With HISS, we obtain for the (101) surface of MoCuAl4 (P4/mmm) (13.5 Å film) (remark: doubtful: it includes the strain energy of another functional's geometry) a specific surface energy of 0.72 J m⁻².
Calculations on the (11-20) surface of In2Ga2N3As (P3m1) (8.9 Å film) with PBEsol yield a specific surface energy of 0.73 J m⁻².
With GAM, we obtain for the (010) face of orthorhombic ordered Cd0.75Hg0.25O (Pmn21) (d_slab = 12.7 Å) (remark: doubtful: it includes the strain energy of another functional's geometry) a specific surface energy of 0.73 J m⁻².
With HSE06, we obtain for the (11-20) face of trigonal CsPbTlCl6 (P312) (d_slab = 3.6 Å) a specific surface energy of 0.09 J m⁻².